Q: What does HSE12s give for Ge5SiN8 (F-43m) (-0.75% biaxial strain in the (111) plane)?
A: The calculated E_g (direct) is 3.470 eV.

Task: estimate the r2SCAN result for chromium indium boride (Cr2InB2) (Cmmm) (+1.5% strain applied along the [010] axis).
Answer: a-axis lattice constant 2.916 Å, cell length b 12.63 Å, c 2.928 Å, theoretical density 7.402 g/cc, average nearest-neighbor distance 2.098 Å and shortest bond length from In to its first coordination sphere 2.678 Å